Calculated properties

| Crystal | Space group | Functional | Theoretical band gap Eg [eV] |
|---|---|---|---|
| Zr3TiB2 | Cm | rSCAN | 0.00 |